formula & symmetry & case & method & remark & result & observed \\
\hline
Ta$_3$FeNi & Cmme, #67 & 2/2 superlattice & PBEsol+DMFT & - & largest long-lived d-shell local moment in the paramagnetic state 1.103 μB; maximum short-time (τ = 0) d-shell moment 2.011 μB; quasiparticle mass enhancement factor m*/m$_b$ 2.115 & - \\
monoclinic W$_2$MnMgO$_8$ & P2, monoclinic & 1 + 1 superlattice & GGA-PBEsol & not the ground state & net magnetic moment μ 0.42 μB/atom & - \\
Pb2HfZrO6 & Amm2 & 2 + 2 superlattice & LAK & - & effective mass of electrons 0.35 m₀ & - \\
TaNb3Co2Ni2 & I4mm & 1 + 1 superlattice & GGA-PBEsol & - & calculated band-gap energy 0.00 eV & - \\
LuHfMnNi$_2$ & Pmmn, #59 & 2/2 superlattice & r²SCAN & - & DOS near E$_F$ (about ±0.4 eV) 0.732 states/eV per atom; spin polarisation in the vicinity of the Fermi level -15.22 %; maximum local spin moment 3.766 μB & - \\
Hf$_8$VMo & P2$_1$/m, #11 & 2/2 superlattice & HSE & - & DOS near E$_F$ (about ±0.4 eV) 0.649 states/eV per atom; spin polarisation in the vicinity of the Fermi level -4.42 %; maximum local spin moment 2.367 μB & - \\
2H-WTe2 & P63/mmc & - & rev-vdW-DF2 & - & ΔE$_f$ -0.05 eV per atom & WTe2 (Pmn21): formation enthalpy = -38 kJ/mol, or -0.131 eV/atom (single crystal, 298.15 K, fluorine combustion calorimetry) \\
Pt$_2$AuZn & P4/mmm, #123 & - & HSE & - & mean atomic volume 15.4 Å³/atom & - \\
MoWIrCo & P4/mmm & 2 + 2 superlattice & r²SCAN & - & mean atomic volume 13.9 Å³/atom & - \\
TaNb & R$\bar{3}$m, #166 & - & PBEsol+DMFT & - & largest long-lived d-shell local moment in the paramagnetic state 0.000 μB; maximum short-time (τ = 0) d-shell moment 1.724 μB; quasiparticle mass enhancement factor m*/m$_b$ 1.036 & - \\
CsRbCaMgSb$_2$ & Pm, #6 & 2/2 superlattice & r²SCAN & doubtful & reciprocal of the direction-averaged inverse hole effective mass 0.890 m₀ & - \\
TiCrAu10 & Pmma & 2 + 2 superlattice & PET-OMat-S (machine-learned potential) & - & mean atomic volume 17.6 Å³/atom & - \\
Hf$_2$Sn$_2$S$_2$Se$_5$Te & P3m1, #156 & 2/2 superlattice & DFT-LDA & - & DOS near E$_F$ (about ±0.4 eV) 0.144 states/eV per atom & - \\
Hf$_2$Au$_2$InGa & R3m, #160 & 1/1 superlattice & GGA-PBEsol & - & calculated band-gap energy 0.44 eV & - \\
CaLaTeSe & P4mm, #99 & 2/2 superlattice & HSE & - & DOS near E$_F$ (about ±0.4 eV) 0.301 states/eV per atom & - \\
IrRh$_2$Al$_3$ & P4/mmm, #123 & - & HSE & - & ΔE$_f$ -1.30 eV per atom & - \\
MoCoIr2 & P4/mmm & - & HSE & - & mean atomic volume 13.3 Å³/atom & - \\
Hf$_4$AgHgN$_2$ & P$\bar{6}$m2, #187 & 1/1 superlattice & DFT-LDA & - & mean atomic volume 15.4 Å³/atom & - \\
InN & P42/mnm & - & HSE & - & optical absorption threshold at 10 per micron 2.702 eV; reflectance R at λ = 589 nm 16.90 %; RI at 589 nm 2.358; extinction coefficient at 589 nm 0.274; RI at 193 nm 2.096; extinction coefficient at 193 nm 1.111 & InN (wurtzite, P63mc): refractive index = 2.8 (at 400 nm) \\
LiNbO3-type ZnGeO3 & R3c & - & mTASK & - & median optical excitation energy 12.16 eV & - \\
YSiGe & P6/mmm, #191 & 4/4 superlattice & r2SCAN+D3(BJ)+SOC & - & ΔE$_f$ -0.55 eV per atom & - \\
Y$_4$N & C2/c, #15 & - & r²SCAN & - & DOS near E$_F$ (about ±0.4 eV) 1.064 states/eV per atom & - \\
In8TeSeS2 & Pmm2 & 1 + 1 superlattice & HSE12s & - & calculated band-gap energy 0.00 eV & - \\
Ag$_2$Au$_2$SnGeO$_4$ & P$\bar{1}$, #2 & 2/2 superlattice & SevenNet-l3i5 (machine-learned potential) & - & ΔE$_f$ -0.53 eV per atom & - \\
MnSeS & P-3m1 & 4 + 4 superlattice & HSE & - & calculated band-gap energy 0.00 eV & - \\
MoNi$_3$Cu$_2$Pd$_2$ & Pm, #6 & 2/2 superlattice & PET-OMat-S (machine-learned potential) & - & bulk modulus 181 GPa & - \\
AgAuIn4 & P-3m1 & 2 + 2 superlattice & HSE & doubtful: differences from other cells or methods may come from unequal k-meshes, smearings or other settings & DOS near E$_F$ (about ±0.4 eV) 0.319 states/eV per atom & - \\
Cu$_4$InSb & F$\bar{4}$3m, #216 & - & LAK & doubtful: it includes the strain energy of another functional's geometry & ΔE$_f$ 0.12 eV per atom & - \\
ramsdellite-type titanium dioxide & - & - & DD-r2SCANH & - & calculated band-gap energy 4.36 eV & TiO2 (TiO2(B)): band gap = 3.0 eV (n-type) \\
Cr$_2$Ru$_5$Rh$_5$ & Pmma, #51 & 2/2 superlattice & r²SCAN & - & DOS near E$_F$ (about ±0.4 eV) 1.093 states/eV per atom & - \\
B2 MoW & - & 1/1 superlattice & OFR2 & - & mean atomic volume 15.6 Å³/atom & - \\
Sr$_2$CaMgPb$_2$ & Pmc2$_1$, #26 & 1/1 superlattice & r²SCAN & - & density 5.466 g/cm3; mean nearest-neighbour (NN) spacing 3.231 Å; a 5.035 Å; lattice constant b 9.406 Å; lattice parameter c 8.391 Å; mean separation ⟨d⟩ between calcium and its 4 closest neighbors 3.197 Å & - \\